Simulation summary

SrNbSe3 (Pnma)
functional: r²SCAN+rVV10
magnetic moment: 0.00 μB per atom

YAlSnO5 (Pbam, No. 55)
functional: r²SCAN+rVV10
magnetic moment: 0.00 μB per atom

Te2S3 (P21)
functional: r²SCAN+rVV10
magnetic moment: 0.00 μB per atom

TcSiO4 (Cmmm, No. 65)
functional: r2SCAN
magnetic moment: 0.00 μB per atom

AlTiS3 (P2/c, No. 13)
functional: r²SCAN+rVV10
magnetic moment: 0.02 μB per atom

K3Mn5Al2O14 (Cm, No. 8)
functional: r²SCAN+rVV10
magnetic moment: 0.00 μB per atom

CeTiO4 (C2/c, No. 15)
functional: r2SCAN
magnetic moment: 0.00 μB per atom

Fe6GaGe (Fm-3m, No. 225)
functional: r2SCAN
magnetic moment: 1.87 μB per atom

ZrSn2Se6 (R-3m, No. 166)
functional: r²SCAN+rVV10
magnetic moment: 0.00 μB per atom

LiSi3BO8 (P1, No. 1)
functional: HSE06
magnetic moment: 0.00 μB per atom

CuInO (I4/mmm, No. 139)
functional: r2SCAN
magnetic moment: 0.00 μB per atom

Ga8Si (P2221, No. 17)
functional: r2SCAN
magnetic moment: 0.00 μB per atom

Cr2NbO6 (P-421m, No. 113)
functional: r²SCAN+U
remark: the magnetic order is undecided
magnetic moment: 0.56 μB per atom

Ti3VFe4Sb4 (P-43m, No. 215)
functional: r2SCAN
magnetic moment: 0.25 μB per atom

PbNdMgOsO6 (P21)
functional: r2SCAN
remark: 4f moments left out
magnetic moment: 0.00 μB per atom

rutile-type chromium dioxide
functional: r2SCAN
magnetic moment: 0.67 μB per atom
experiment: saturation moment per atom 0.69 μB (low-temperature saturation value)

Sn2BiF (P-1, No. 2)
functional: r²SCAN+rVV10
magnetic moment: 0.00 μB per atom

MnCo2Al3 (P-3m1)
functional: r2SCAN
magnetic moment: 0.77 μB per atom

FeNiSi (F-43m, No. 216)
functional: r2SCAN
magnetic moment: 1.29 μB per atom

Sr7Ga4HfTa4O24 (P1, No. 1)
functional: r2SCAN
magnetic moment: 0.00 μB per atom

Li3Be2As2Cl (I4/mmm, No. 139)
functional: r2SCAN
magnetic moment: 0.00 μB per atom

BaZnSbTe4 (Pnnm, No. 58)
functional: r2SCAN
magnetic moment: 0.00 μB per atom

Gd2RuO5 (C2/m)
functional: r²SCAN+rVV10
remark: the magnetic order is undecided
magnetic moment: 0.00 μB per atom

NaHfS2 (R-3m, No. 166)
functional: r²SCANh
magnetic moment: 0.00 μB per atom

BiNiO2F (Cm, No. 8)
functional: HSE06+D3
magnetic moment: 0.00 μB per atom

CdSnGeSb2 (Imma)
functional: r²SCAN+rVV10
magnetic moment: 0.00 μB per atom

Ni2Pd3Cu2Ag (P-4m2)
functional: r2SCAN
magnetic moment: 0.28 μB per atom

RuSiO5 (P2)
functional: r²SCAN+U
magnetic moment: 0.00 μB per atom

Cd4AsPI2 (I-42m, No. 121)
functional: r²SCAN+rVV10
magnetic moment: 0.00 μB per atom

Bi8Te3 (R-3m, No. 166)
functional: optB86b-vdW
magnetic moment: 0.00 μB per atom

Mo8O21 (Pc, No. 7)
functional: r²SCAN+U
magnetic moment: 0.00 μB per atom

ScVWO7 (R-3m, No. 166)
functional: r²SCAN+rVV10
magnetic moment: 0.00 μB per atom